{"compound": "ordered GaSb0.75As0.25 (211)", "space_group": "I-42m, no. 121", "method": "r²SCAN+rVV10", "surface energy [J m⁻²]": 0.78}
{"compound": "Y4MnS7", "space_group": "Cm, no. 8", "method": "r²SCAN+rVV10", "formation energy from the elements [eV/atom]": -2.18}
{"compound": "Ge-III", "method": "the study of doping limits (r²SCAN, against HSE06's band edges)", "n-type dopability limit below the conduction-band minimum (CBM) [eV]": -0.51, "p-type doping limit relative to the valence band maximum [eV]": -0.33, "lower of the two doping limits, each measured into the gap from its band edge [eV]": -0.51}
{"compound": "Al7Ta16NbO48", "space_group": "Cm, no. 8", "method": "r²SCAN", "remark": "the magnetic order is undecided", "maximum atomic magnetic moment μ_max [μB]": 0.19, "μ0M [T]": 0.00}
{"compound": "BAs (21-30)", "space_group": "P63mc, no. 186", "method": "r²SCAN", "surface energy [J m⁻²]": 1.54}
{"compound": "Ti3O5", "space_group": "C2/m", "system": "(100) surface", "method": "r²SCAN", "E_vac − EF [eV]": 3.92}
{"compound": "BiNb3O10", "space_group": "P-1, no. 2", "method": "r²SCAN", "density [g/cm^3]": 6.18, "energy relative to competing phases [meV per atom]": 85, "cohesive energy Ec [eV/atom]": 5.92}
{"compound": "W3TcSi8", "space_group": "P4/mmm, no. 123", "method": "r²SCAN", "bulk modulus B [GPa]": 232}
{"compound": "MgHfAs2 (01-12)", "space_group": "P-3m1, no. 164", "method": "r²SCAN", "E_vac − EF [eV]": 4.28}
{"compound": "SrPt5Ge2", "space_group": "Immm", "system": "(121) surface", "method": "r²SCAN", "E_vac − EF [eV]": 4.38}
{"compound": "Li2NpGe2", "space_group": "I4/mmm, no. 139", "method": "r²SCAN", "net magnetization [Bohr magnetons per atom]": 0.00}
{"compound": "Sc2Ti3N3", "space_group": "P63/mmc, no. 194", "method": "r²SCAN", "modulus of elasticity in shear [GPa]": 109, "Young's modulus [GPa]": 271}
{"compound": "Fe3Al3Si2 (10-1)", "space_group": "P1, no. 1", "method": "r²SCAN", "r2SCAN E_ads(NH3, molecular) [eV]": -1.36}
{"compound": "Cs8Mg3Cd9Te4S12", "space_group": "Pc", "method": "HSE06", "computed VBM–CBM gap [eV]": 3.06}
{"compound": "SrLa2O4", "space_group": "R-3m, no. 166", "system": "element: O, temperature: 1200, vacancies: 2", "method": "PET-MAD corrected by r²SCAN+U, by classical dynamics", "log₁₀ of the oxygen self-diffusion coefficient (or its upper limit) from molecular dynamics with a DFT-corrected interatomic potential at 1200 K with 2% of O sites vacant [cm²/s]": -7.02, "log₁₀ of the 1200 K O ionic conductivity σ (O vacancy fraction 2%, may be an upper limit) [log₁₀ of S/cm]": -1.37, "Arrhenius barrier E_act for O diffusion at a vacancy fraction of 2% on O sites, by MD with a DFT-corrected force field [eV]": 0.77}
{"compound": "Mg2S2Cl3", "space_group": "C2, no. 5", "method": "r²SCAN", "formation energy from the elements [eV/atom]": -1.55}